Simulation summary

## α-cristobalite SiO2(101) with 4.9 single silanols per nm², band of the Si-O stretch of OH bonded to Si (mixed with the motion of the slab's own bonds; the higher in wavenumber of 2 such; one mode per cell) at the reacting site after the step O-Ru(C5H5)* + H2O → O-Ru(OH)* + CpH (earlier: RuCp2 binds at O-H and loses Cp as CpH), 1.6 nm² cell
PBEsol results
remark: not checked against measurements; the product may have lower forms
per-cell infrared absorption intensity for light polarized normal to the surface: 50 km/mol